Simulation summary

* clean Pt(111) surface, surface Pt atom (bonded to 9 Pt, and to Co of the adsorbate; level with the adsorbate-free surface's top heavy atom) beside the adsorbed product of the step CoCp(CO)2 → Co(C5H5)(CO)* + CO*, adsorbed at a surface density of 0.94 × 10¹⁴ per cm²: r²SCAN ΔSCF on r²SCAN+rVV10 geometries (remark: its lab check passed, but had no case like this; not fully relaxed in its magnetic state; the product may have lower forms) Pt 4f7/2 binding energy (referenced to the Fermi level, calibrated to one measured line) 71.10 eV, Pt 4f7/2 relative binding energy (substrate line set to zero) 0.04 eV, initial-state contribution to the substrate-referenced platinum 4f7/2 binding-energy shift -0.09 eV, relaxation contribution to the Pt 4f7/2 chemical shift with respect to the substrate peak 0.13 eV